Nb2Pt2Ag5Pd3 (space group Cm) by rev-vdW-DF2 (remark: doubtful: it includes the strain energy of another functional's geometry) -> energy relative to the composition-weighted average of NbPtPd4 and NbPtAg4 in their Cmmm forms -23.25 meV/atom